Simulation summary

rev-vdW-DF2 predicts that cyclo[CH(O)CHCH₂CHCHCH]* → cyclo[CCH(O)CHCH₂CHCH]* + H* on Ir(211) has a carbon-hydrogen distance in the activated complex (bond being broken) of 1.43 Å, a ν_imag of the transition state (magnitude, slab frozen) of 616 cm⁻¹, a total net Bader charge of the adsorbed species in the TS geometry of -0.69 e and a ZPE correction to the forward barrier of -0.14 eV.
rev-vdW-DF2 gives CH₂CCH* + O* → CHCCH* + OH* on Mo(110) a carbon-hydrogen distance in the activated complex (bond being broken) of 1.52 Å, a hydrogen-oxygen distance in the activated complex (bond being formed) of 1.24 Å, a ν_imag of the transition state (magnitude, slab frozen) of 1462 cm⁻¹, a total net Bader charge of the adsorbed species in the TS geometry of -2.43 e and a ZPE correction to the forward barrier of -0.18 eV.
rev-vdW-DF2 predicts that the reaction CHCHCHCHCHO* + O* → CHCHCHCHCO* + OH* on Rh(111) (remark: a lower path, on which other bonds change too, may exist) has a carbon-hydrogen distance in the activated complex (bond being broken) of 1.52 Å, a hydrogen-oxygen distance in the activated complex (bond being formed) of 1.21 Å, a ν_imag of the transition state (magnitude, slab frozen) of 1623 cm⁻¹, a total net Bader charge of the adsorbed species in the TS geometry of -1.21 e and a ZPE correction to the forward barrier of -0.21 eV.
rev-vdW-DF2 predicts that *CCHCCHO → *CCHCCO + *H over Ru(101̄5) has a carbon-hydrogen distance in the activated complex (bond being broken) of 1.47 Å, a ν_imag of the transition state (magnitude, slab frozen) of 695 cm⁻¹, a total net Bader charge of the adsorbed species in the TS geometry of -1.31 e and a ZPE correction to the forward barrier of -0.15 eV.